First-principles data

In8IrCu3 (space group No. 221), at 4.5 GPa; r2SCAN; volume per atom 20.0 Å3/atom
MgSi2 (space group No. 136); rev-vdW-DF2; electronic density of states near the Fermi level (within about 0.2 eV) 0.439 states/eV per atom